First-principles data

crystal; space group; functional; result
monoclinic Sr2AcPaAs4; P2/m; r²SCAN+rVV10; "m_e* (3° from [101]) 0.36 m0; conduction-band effective mass along b 0.43 m0; m_e* (3° from [10−1]) 1.9 m0"
RbNiAsBr6; P312; r²SCAN+U+rVV10; "in-plane (ab) electron effective mass 18 m0; effective mass of electrons along the crystallographic c axis 15 m0"
monoclinic Pb3S2Cl2; C2/m; r²SCAN+rVV10; "conduction-band effective mass along b 0.31 m0; electron effective mass at 9° from the c axis 0.54 m0; CB effective mass m_e* at 9° from the a* direction 2.3 m0"
orthorhombic Rb2AgVSe4; Fddd; r²SCAN+rVV10; "electron effective mass along the a axis 3.2 m0; conduction-band effective mass along b 4.3 m0; effective mass of electrons along the crystallographic c axis 9.3 m0"
Ca3Rh2(SeO3)6; R-3c; r2SCAN meta-GGA; "in-plane (ab) electron effective mass 3.8 m0; effective mass of electrons along the crystallographic c axis 5.2 m0"
RuOBr2; Immm; r²SCAN+rVV10; "electron effective mass along the a axis 0.19 m0; conduction-band effective mass along b 3.3 m0; effective mass of electrons along the crystallographic c axis 18 m0"
monoclinic Li2ScPuTe4; P2/m; r²SCAN+rVV10; "conduction-band effective mass along b 5.2 m0; electron effective mass at 8° from the c axis 6.6 m0; CB effective mass m_e* at 8° from the a* direction 18 m0"
AgCu(SeO4)2; P-1; r2SCAN meta-GGA; "electron effective mass at 19° from the b axis 1.9 m0; electron effective mass at 14° from the c axis 12 m0"